Calculated properties

Calculations on the Ti_Hf–F_O center in monoclinic HfO2 (charge-state-specific ground-state geometry) with r2SCAN meta-GGA (remark: its two charges lie on unlike sites or axes; not checked against measurements) yield a charge-state transition level (+1/0) referenced to the VBM of 2.89 eV, a pressure coefficient of ε(+1/0) − EV of 22 meV/GPa and a pressure derivative of the (+1/0) level depth below the conduction-band minimum of -16 meV/GPa.